Ta2C (P-3m1), La on Ta's site, rich limits set by the pure elements or spontaneous vacancies, ignoring other compounds by optB86b-vdW on r²SCAN geometries (remark: not checked against measurements) → solution energy of La under Ta-rich conditions, relative to bulk La 4.38 eV, solution energy of La under C-rich conditions, relative to bulk La 3.38 eV
Co interstitial in hydrogenated amorphous silicon carbonitride (a-SiCN:H, 21 at.% H), in the 0 charge state, mean over the most stable site of each cell by HSE06 on r²SCAN geometries (remark: not checked against measurements; the glass is a bond-switching model; the guest binds to a flaw of the glass in some cells; the glass settled further in some cells) → solution energy relative to a free Co atom -2.65 eV